DFT-PBEsol gives Mg3Cu2In (P4/mmm, no. 123) (+1.5% biaxial strain in the (001) plane) a frequency of the lowest Γ-point optical mode (negative values denote imaginary frequencies) of 63.41 cm-1. MACE-MPA-0 (machine-learned potential) predicts that In3GaAs3Sb (R3m) has a frequency of the lowest Γ-point optical mode (negative values denote imaginary frequencies) of 33.15 cm-1. DFT (LDA) gives CuSnS3 (R-3, no. 148) (remark: doubtful: it relaxed to a cell whose proportions differ from the given one's by over 8%) a frequency of the lowest Γ-point optical mode (negative values denote imaginary frequencies) of 36.43 cm-1. DFT-PBEsol gives Ag4NiAu (P4/mmm, no. 123) a frequency of the lowest Γ-point optical mode (negative values denote imaginary frequencies) of 54.21 cm-1. DFT-PBEsol predicts that Ti5In (P-62m, no. 189) (+0.5% biaxial strain in the (0001) plane) has a frequency of the lowest Γ-point optical mode (negative values denote imaginary frequencies) of 117.0 cm-1. MACE-MPA-0 (machine-learned potential) predicts that RbVCl3 (P63/mmc, no. 194) (remark: not the ground state) has a frequency of the lowest Γ-point optical mode (negative values denote imaginary frequencies) of 19.09 cm-1. r2SCAN+rVV10 predicts that BN (P-6m2) (-1.5% uniaxial strain along [1-100]) has a frequency of the lowest Γ-point optical mode (negative values denote imaginary frequencies) of 51.09 cm-1. hybrid DFT (HSE06) predicts that Mn3N (P-6m2, no. 187) has a frequency of the lowest Γ-point optical mode (negative values denote imaginary frequencies) of 193.4 cm-1. PET-OMat-S+D3(BJ) (machine-learned potential) predicts that Ag2GeTe2S (Cmc21, no. 36) has a frequency of the lowest Γ-point optical mode (negative values denote imaginary frequencies) of 26.80 cm-1. PET-OMat-S (machine-learned potential) predicts that ordered Rb0.5Cs2.5P (P3m1, no. 156) has a frequency of the lowest Γ-point optical mode (negative values denote imaginary frequencies) of 32.83 cm-1. PET-MAD-S 1.6 (machine-learned potential) gives hexagonal GeO2 a frequency of the lowest Γ-point optical mode (negative values denote imaginary frequencies) of 117.9 cm-1. PET-OMat-S (machine-learned potential) predicts that WRuNi2 (I-4m2) has a frequency of the lowest Γ-point optical mode (negative values denote imaginary frequencies) of 141.6 cm-1. vdW-DF-C09 predicts that NbRuIrCo (Pmmm, no. 47) has a frequency of the lowest Γ-point optical mode (negative values denote imaginary frequencies) of 146.6 cm-1. DFT-PBEsol gives La2Pd2O5 (P42/m, no. 84) (+1.5% shear strain between [001] and [110]) a frequency of the lowest Γ-point optical mode (negative values denote imaginary frequencies) of 97.48 cm-1, a direction-averaged optical dielectric constant of 7.490 and a directionally averaged long-wavelength refractive index of 2.737. DFT-PBEsol predicts that B5P3AsSb (R3m, no. 160) (+1.8% shear strain between [1-100] and [0001]) has a frequency of the lowest Γ-point optical mode (negative values denote imaginary frequencies) of 88.57 cm-1. DFT (r2SCAN) predicts that MnSi2 (P4/mmm, no. 123) has a frequency of the lowest Γ-point optical mode (negative values denote imaginary frequencies) of 196.2 cm-1.